{"compound": "cubic perovskite SnSrO3", "system": "under 10 GPa", "method": "DFT-PBEsol", "m_e* [m_0]": 0.23}